DFT results

MgAl2O4 spinel [Fd-3m], Ta on Al's site; HSE; upper limit of the stable charge-state range 2 e; minimum stable charge state -1 e
hydroxylated α-cristobalite SiO2(101) (single silanols, 4.9 OH/nm²), band of the Hf-N stretch of N bonded to two C and Hf (mixed with the rock of CH3 bonded to N; symmetric N-C stretch of CH3 bonded to N; the higher in wavenumber of 2 such; one mode per cell) at the reacting site after the step O-H* + HfCp(NMe2)3 → O-Hf(C5H5)(NMe2)2* + HNMe2, 1.6 nm² per periodic cell; rev-vdW-DF2 (remark: not checked against measurements; the product may have lower forms); out-of-plane IR intensity per cell 0.2 km/mol